Computed values

Formula; Space group; Case; Theory; Resistivity ρ at 300 K [μΩ·cm]
YTiPt; P4/nmm; on the lattice of YScPt; r2SCAN meta-GGA; 72.5